Simulation summary

formula & case & theory & remark & log10 of the rate of crossing the barrier in s⁻¹ (from the gas at 1 Torr, per free site, 400 °C) & log10 of the rate of crossing the barrier in s⁻¹ (from the gas at 1 Torr, per free site, 600 °C) & log10 of the rate of crossing the barrier in s⁻¹ (from the gas at 1 Torr, per free site, 800 °C) & log10 of the rate of crossing the barrier in s⁻¹ (from the gas at 1 Torr, per free site, 1000 °C) & log10 of the rate constant of crossing the barrier in s⁻¹ (from the adsorbed state, 400 °C) & log10 of the rate constant of crossing the barrier in s⁻¹ (from the adsorbed state, 600 °C) \\
\hline
Si(001) 2×1 surface, H-terminated away from the reaction site, with one Sb atom immediately beneath the site & reaction SiHCl3(g) → SiHCl2* + Cl* (dissociative adsorption) at the two atoms of one dimer (bare Si and bare Si), slab model with a 2.36 nm² lateral cell & transition-state theory on HSE06-D3(BJ)//r2SCAN+rVV10 & r2SCAN+rVV10 missed its lab check on barriers; a lower path may exist & 2.8 & 2.6 & 2.5 & 2.4 & 9.9 & 10.4 \\